the aqueous cleavage of the Si-Ge bond of SiH2(OH)-GeH3 (a cluster model of SiGe) by OH⁻, 3 further explicit waters, etchant at 1 mol/L, associative path | DLPNO-CCSD(T)/CBS//B3LYP-D4 plus ωB97M-V/SMD solvation (remark: this method missed its lab check) | ΔG(separated reactants → reactant complex) at 25 °C -19.0 kJ/mol | Gibbs free energy of the first transition state (Si-O bond formation) relative to the separated reactants at 25 °C 49.9 kJ/mol | free energy of intermediate 1 (adduct) at 25 °C with respect to the separated reactants 3.8 kJ/mol | G(INT2) − G(separated reactants) at 25 °C (bond broken, new group on the center) -32.9 kJ/mol | TS3 free energy referenced to the free reactants (H transfer, 25 °C) -14.4 kJ/mol | ΔG(separated reactants → product complex) at 25 °C -91.2 kJ/mol
aqueous-phase Si–C scission by HF2⁻ in the Si(OH)3-CH(SiH3)2 cluster model of SiC or SiCO, 3 further explicit waters, etchant at 1 mol/L, associative path | LC-ωPBE-D3(BJ)/SMD//B3LYP-D4 (remark: this method missed its lab check) | ΔG(separated reactants → reactant complex) at 25 °C 14.9 kJ/mol | Gibbs free energy of the first transition state (Si-F bond formation) relative to the separated reactants at 25 °C 60.6 kJ/mol | G_rel of the intermediate (adduct, 25 °C, separated reactants as reference) 44.2 kJ/mol | G_rel(TS2) at 25 °C (Si–C bond rupture and H transfer, separated reactants = 0) 136.8 kJ/mol | ΔG(separated reactants → product complex) at 25 °C -67.0 kJ/mol